PBEsol run on SrLaAgIn in F-43m finished: K0 = 44 GPa
PET-MAD-S 1.6+D3(BJ) (machine-learned potential) run on monoclinic Ba₄AsSe₂I in P2/m finished: K0 = 35 GPa
PBEsol run on tetragonal Cs₂RhClBr₅ in I4mm finished: K0 = 12 GPa
MACE-MPA-0 (machine-learned potential) run on monoclinic Sn₃Si₄C₃ in Cm finished: K0 = 94 GPa
PET-OMat-S (machine-learned potential) run on tetragonal Zr₄Ni₄AlGaSb₂ in I-4 finished: K0 = 122 GPa
HSE06+D3(BJ) run on ZrSnS2Te2 in P3m1 finished: K0 = 41 GPa
HSE06+D3(BJ) run on AlIn2GaTe2SeS in Cm finished: K0 = 30 GPa
PET-OMAD-S (machine-learned potential) run on hexagonal Y₂ZnAl₃ in P6₃/mmc finished: K0 = 72 GPa